compound  case  method  remark  result
amorphous InGaZnO$_{4}$ with a surface OH density of 6.9 nm⁻²  band of the bend of OH bonded to Ga and In (the highest in wavenumber of 3 such; one mode per cell) at the reacting site before the step O-H* + O-SiH2(NEt2)* → (O)2SiH2* + HNEt2 (earlier: SiH2(NEt2)2 binds at O-H and loses NEt2 as HNEt2), 1.2 nm² cell  DFT (PBEsol)  not checked against measurements; one small patch, and a learned potential made the glass  IR intensity per cell with the field normal to the surface 17 km/mol
F-terminated amorphous HfO$_{2}$ (6.7 F nm⁻²)  F atom (bonded to Hf of the surface) of reacted HF (split into F (on Hf) and H (on O)), coverage 0.84 per nm²  HSE06 ΔSCF on r²SCAN+rVV10 geometries  not checked against measurements; one small patch, and a learned potential made the glass; the surface is metastable, as it has a lower form; other products may be lower  E$_{B}$(F 1s) − E$_{B}$(F 1s, F bonded to H in HF gas) -4.97 eV
amorphous indium gallium oxide with an atomic In:Ga ratio of 1:2  In atom (neighbours O at 2.11, 2.19, 2.19, 2.24, 2.24, 2.38 and 2.51 Å; nearest metal Ga at 3.19 Å; 3.24 Å from the defect) at interstitial H (charge +1; as a hydroxyl; nearest metals Ga at 2.3 Å, Ga at 2.4 Å, In at 2.5 Å, Ga at 3.0 Å and In at 3.0 Å)  DFT (r2SCAN)  such values missed their lab check, which had only other elements; a learned potential made the glass  ¹¹⁵In nuclear quadrupole coupling constant (C_Q) 265 MHz; electric field gradient asymmetry parameter 0.44
reactant complex of the gas-phase ligand exchange Cu(acac)2 + BCl3 → Cu(acac)Cl + BCl2OC(CH3)(CHC(CH3)(O))  doublet; acac: acetylacetonate  ωB97X-D3(BJ)  -  r(B–O) for the bond made in the reaction 1.52 Å; Mayer bond order of the B–O bond formed in the reaction 0.69